Computed values

Formula, Symmetry, System, Functional, Remark, Surface energy [J/m^2]
VO2Cl, Pnma, (401) surface, r²SCAN+rVV10, -, 0.18
MgCs2GeTe4(11-2) slab, "C2/c, #15", -, r²SCAN+rVV10, -, 0.25
Cu2InAlSe3S, P1, (10-1) surface, r2SCAN meta-GGA, -, 0.46
ordered BeTe0.5Se0.5(112) slab, "P-4m2, #115", -, r²SCAN+rVV10, -, 0.58
wilkmanite (trinickel tetraselenide), "C2/m, #12", (101) surface plane, r²SCAN+rVV10, -, 0.48
TlTmTe2, R-3m, (10-17) surface, r²SCAN+rVV10, -, 0.44
strontium arsenide SrAs2, "P2_1/c, #14", (12-1) surface plane, r²SCAN+rVV10, may be polar, 0.71
intermetallic ScPtAl(130) slab, "Cmcm, #63", -, r²SCAN+rVV10, -, 1.67
Ir4Si3As(110) slab, "Cmc2_1, #36", -, r2SCAN meta-GGA, -, 1.38
copper nickel oxide CuNi6O12, "C2/m, #12", (001) surface plane, r2SCAN meta-GGA, -, 0.05
In6Cd7Si4As16(110) slab, "I-43m, #217", -, r²SCAN+rVV10, -, 0.62
calcium iron nitride Ca3FeN3, "P6_3/m, #176", (10-12) surface plane, r2SCAN meta-GGA, -, 1.07
NbScCa2Si2O10(110) slab, "P-1, #2", -, r2SCAN meta-GGA, -, 0.87
niobium rhenium boride Nb2ReB2, "P4/mbm, #127", (221) surface plane, DFT (PBEsol), -, 3.59
calcium hafnium sulfide CaHf3S6, "C2/m, #12", (10-1) surface plane, r²SCAN+rVV10, -, 0.67
beryllium platinum sulfide BePt4S5, "P4_2/m, #84", (111) surface plane, r2SCAN meta-GGA, -, 0.93
Ta5N6, P63/mcm, (0001) surface, r2SCAN meta-GGA, -, 2.40
intermetallic HoCoSn(201) slab, "Pnma, #62", -, r2SCAN meta-GGA, -, 1.36
PdRb6Ge4Cl24(201) slab, "C2/m, #12", -, r²SCAN+rVV10, perhaps lowered by a distortion, 0.13
Ca2Ir3In, R-3m, (10-17) surface, r2SCAN meta-GGA, -, 1.24
CsRbCdSnTe4, Fdd2, (001) surface, r²SCAN+rVV10, -, 0.18
lithium cobalt nickel silicide LiCo3Ni4Si14, "R3, #146", "(0001) surface plane, without spin polarization", r2SCAN meta-GGA, -, 1.24
yttrium manganese carbide YMnC2, "Cmcm, #63", (010) surface plane, r2SCAN meta-GGA, -, 1.44
Sc4AsS3, I4/mmm, (001) surface, r2SCAN meta-GGA, -, 0.63